Simulation summary

According to r2SCAN+rVV10, orthorhombic antipolar Hf₀.₅Zr₀.₅O₂ (space group No. 61, Pbca) containing lutetium on 18.8% of its cation sites and charge-balancing oxygen vacancies on 4.69% of its O sites (fully relaxed, single Hf₁₃Zr₁₃Lu₆O₆₁ SQS) (remark: not checked against measurements; the polar phase is strongly distorted; a more distorted form of the stress-free antipolar phase is lower) has an energy relative to the polar orthorhombic Pca2_1 phase of -15.8 meV per formula unit.